{"compound": "scandium–iridium neutral-atom pair in isolation", "system": "lowest state found, impact parameter b = 0, vs. Ecm", "method": "scalar-relativistic LDA", "remark": "not checked against measurements", "distance of closest approach at 300 eV [Å]": 0.842, "distance of closest approach at 1000 eV [Å]": 0.626, "distance of closest approach at 3000 eV [Å]": 0.4466}
{"compound": "gold (Au)", "space_group": "Fm-3m", "system": "zirconium on a lattice site (Zr_Au)", "method": "RPBE + defect scattering theory", "dρ_0/dc (c → 0) [μΩ cm per at.%]": 11.6}
{"compound": "B19 MoRh", "system": "r²SCAN geometry, b < a < c setting", "method": "LAK", "remark": "the lattice has imaginary phonons at 295 K in one or more functionals", "Fermi velocity averaged over the Fermi surface [×10⁵ m/s]": 6.37}
{"compound": "low-k organosilicate glass (SiCOH) with a 1:3 CH3:Si ratio (Si30C10O55H30 supercell)", "system": "reaction Si-CH3 + H2O → Si-OH + CH4 of one molecule with one Si-CH3 bond, single typical site: bond length 1.83 Å, Si under attack with 3 O and 1 C neighbors, departing C with 3 H and 1 Si neighbors and angles to the bond of 110°, 111° and 111°", "method": "PBE0-D3(BJ) on r2SCAN+rVV10 geometries", "remark": "not checked against measurements; the glass is a bond-switching model", "E(pre-reaction complex) − E(empty glass) − E(free molecule) [eV]": -0.44}
{"compound": "Al_Si at the (211) twin boundary in C11b MoSi2", "system": "replacing silicon 1.2 Å from the grain-boundary plane, one solute atom for every 0.85 nm²", "method": "r2SCAN", "remark": "not checked against measurements", "ΔE_seg from a substitutional site in bulk MoSi2 (negative = attractive) [eV]": -0.07}
{"compound": "the gas-phase dissociative ionization e⁻ + 4-CF3C6H4NH2 → C6H6N⁺ (SMILES Nc1cc[c]cc1) + CF3 + 2 e⁻", "system": "parent molecule: 4-(trifluoromethyl)aniline", "method": "r2SCAN-D4//ωB97X-D3(BJ)", "thermodynamic threshold (T = 0 K) [eV]": 11.97}
{"compound": "gas-phase ion-pair formation e⁻ + GaMeF2 → GaF2⁻ + CH3⁺ + e⁻", "method": "PBE0-D3(BJ)//ωB97X-D3(BJ)", "remark": "not checked against measurements", "thermodynamic threshold (T = 0 K) [eV]": 10.43}
{"compound": "substitutional F on the O site in amorphous Ga-Zn-O (Ga:Zn = 5:1)", "system": "O site originally coordinated by three Ga atoms at 1.84, 1.92 and 1.96 Å", "method": "HSE06 (relaxed in HSE06)", "remark": "a learned potential made the glass; not checked against measurements; one site in one model", "(1+/1-) CTL below the CBM [eV]": -0.42}
{"compound": "gaseous GeMe(OMe)", "system": "name: methoxo(methyl)germanium", "method": "binary-encounter-Bethe (BEB) theory on Hartree-Fock orbitals with an ωB97M-V threshold", "remark": "not checked against measurements", "peak total electron-impact ionisation cross-section [Å²]": 10.8, "electron ionization (EI) cross-section peak energy [eV]": 72}
{"compound": "an isolated pair of neutral Au and Bi atoms", "system": "lowest electronic state found, relative to the separate atoms", "method": "scalar-relativistic ωB97M-V", "remark": "not checked against measurements", "pair interaction energy at an interatomic distance of 1 Å [eV]": 411.6, "pair interaction energy at an interatomic distance of 1.1 Å [eV]": 264.6}
{"compound": "O2 adsorbed on bare bixbyite In2O3(111)", "system": "coverage 0.56 per nm², intact", "method": "r2SCAN+rVV10", "smallest interatomic distance between non-bonded adsorbate O and surface In atoms [Å]": 2.91, "largest change in O-O bond length on adsorption [Å]": 0.002}
{"compound": "bare Ru(0001) versus methylated amorphous SiO2 (SiOCH model) with 2.8 Si-CH3 per nm² and 1.4 OH per nm²", "system": "initial uptake of RuO4 after the inhibitor CF3COOH (100 Pa; a layer with a one-molecule gap in each cell wherever it stays), gas-phase precursor at a pressure of 10 Pa", "method": "transition-state theory on r2SCAN+rVV10 (no better than guessing on published processes)", "remark": "this method missed its lab check on sticking probabilities; first steps on ideal surfaces, not a film's selectivity; one patch of a glass that a learned potential made; the slab may have a lower form; this approach missed its lab check on selectivity", "log10 of the relative uptake rate on Ru(0001) versus SiOCH at 150 °C": 3.9}
{"compound": "S at the Σ11 (332)[1-10] symmetric tilt grain boundary in bcc Mo", "system": "1.07 solute atoms per nm²", "method": "r2SCAN", "remark": "this method missed its lab check", "most negative segregation energy among the sites, from the most stable site in bulk Mo (negative = attractive) [eV]": -2.26}
{"compound": "cyclo[C(O)CCHCHCH]* → CHCHCHCCO* on Cu(111)", "method": "optB88-vdW//rev-vdW-DF2", "remark": "not checked against measurements", "ΔrE for separately adsorbed species [eV]": 0.59}
{"compound": "antiparallel bilayer of MoSi2N4 in AbBcBbA BaAcAaB stacking", "system": "sites labeled bottom to top, uppercase for anions and lowercase for cations", "method": "rev-vdW-DF2 with spin-orbit coupling", "remark": "not checked against measurements", "zone-center VBM energy with the top-side vacuum level set to zero [eV]": -5.529, "layer 1 character of the valence-band maximum (bottom layer = 1) [%]": 50, "layer 2 character of the valence-band maximum (bottom layer = 1) [%]": 50, "K-valley conduction band edge Ec relative to the vacuum level on the upper side [eV]": -3.836, "proportion of the conduction-band-edge state localised in layer 1 from the bottom [%]": 50, "proportion of the conduction-band-edge state localised in layer 2 from the bottom [%]": 50}
{"compound": "bare W(110) versus methylated amorphous SiO2 (SiOCH model) with 2.8 Si-CH3 per nm² and 1.4 OH per nm²", "system": "initial uptake of bis(ethylcyclopentadienyl)ruthenium after the inhibitor aniline (100 Pa; a layer with a one-molecule gap in each cell wherever it stays), gas-phase precursor at a pressure of 10 Pa", "method": "transition-state theory on optB88-vdW//r2SCAN+rVV10 (no better than guessing on published processes)", "remark": "r2SCAN+rVV10 missed its lab check on sticking probabilities; first steps on ideal surfaces, not a film's selectivity; one patch of a glass that a learned potential made; the slab may have a lower form; this approach missed its lab check on selectivity; uptake on SiOCH is rough; uptake on W(110) may be too high", "log10 of the relative uptake rate on W(110) versus SiOCH at 250 °C": 14.7, "log10 of the relative uptake rate on W(110) versus SiOCH at 350 °C": 12.4}
{"compound": "amorphous indium zinc oxide with an atomic In:Zn ratio of 1:5", "system": "Zn atom (bonded to 4 O; 3.28 Å from the defect) at an O vacancy holding two H (charge +2; as one H on metal and a hydroxyl; the missing O was bonded to 1 In and 3 Zn; nearest metals Zn at 1.9 Å, Zn at 2.2 Å, In at 2.3 Å, Zn at 2.8 Å and Zn at 3.1 Å)", "method": "HSE06 on r2SCAN geometries", "remark": "such values missed their lab check; a learned potential made the glass; the sign means little, as η is near 1", "electric quadrupole interaction constant C_Q(⁶⁷Zn) [MHz]": -27.4}
{"compound": "t-HfO2 (112) slab in vacuum (P42/nmc, 8 cation layers)", "system": "Miller indices based on a 3.6 × 3.6 × 5.2 Å unit cell, each surface carrying 3 extra O in peroxide form per 36 Å² cell", "method": "one-shot HSE06 on r2SCAN+rVV10 orbitals and geometries", "remark": "not checked against measurements", "relative energy of the parent bulk polymorph, referenced to bulk monoclinic P21/c [meV per cation]": 155.5}
{"compound": "the reaction IrCl3* + SiCl3* → IrCl2* + SiCl4* on Si-terminated IrSi(011) (axes b < a < c)", "method": "rev-vdW-DF2", "remark": "this method puts whole depositions too far uphill; a bond is so stretched that an adsorbate may be little more than its pieces", "ΔrE for separately adsorbed species [eV]": 0.74}
{"compound": "Chevrel-phase Mo3Se4", "system": "crystal structure from r2SCAN", "method": "r2SCAN + Boltzmann transport with a constant relaxation time", "remark": "this method missed its lab check on Hall coefficients for a constant mean free path", "low-field ordinary Hall constant at 295 K for a field applied along the a direction (positive if hole-like) [×10⁻¹⁰ m³/C]": 17.5, "ordinary weak-field Hall coefficient at 295 K with the field along the c axis (negative for electron-like carriers) [×10⁻¹⁰ m³/C]": 34.1, "direction-averaged ordinary low-field Hall coefficient RH at 295 K (negative for electrons) [×10⁻¹⁰ m³/C]": 23.1}
{"compound": "Si–N bond cleavage in Si(CH3)(NH2)2-NHSiH3 (a cluster model of SiCN) by H3PO4 in aqueous solution", "system": "3 extra explicit H2O, [etchant] = 1 M, associative alternative to the lowest pathway found", "method": "ωB97M-V/SMD//B3LYP-D4", "remark": "this method missed its lab check; ωB97M-V's Si-N barriers are far below those from measured etch rates", "maximum Gibbs energy rise from the reactants or any minimum to a later transition state at 25 °C [kJ mol⁻¹]": 64.7}
{"compound": "protolytic elimination of HCl from ZrCl4 + CH3OH to form Zr(CH3O)Cl3 in the gas phase", "method": "PBE0-D3(BJ)//ωB97X-D3(BJ)", "remark": "the same calculation in ωB97M-V missed its lab check on transition metals' reaction enthalpies", "heat of reaction ΔH at 298 K [kJ mol⁻¹]": -3.1}
{"compound": "c-boron nitride", "system": "boron–nitrogen divacancy (V_B–V_N), charge +2, spin 1, about C3v symmetry, nucleus: B with 4 N at 1.52 to 1.58 Å, 1.52 Å from the atom with the most spin, mean of 6 alike", "method": "HSE06", "remark": "the sign means little, as η is near 1", "e²qQ/h for ¹¹B [MHz]": -0.54, "ηQ": 0.97}
{"compound": "dissociative (e,2e) reaction of gas-phase C2F5Cl leading to neutral CF3CFCl and the F⁺ ion", "system": "parent molecule: chloropentafluoroethane", "method": "PBE0-D3(BJ)//ωB97X-D3(BJ)", "thermodynamic threshold (T = 0 K) [eV]": 22.21}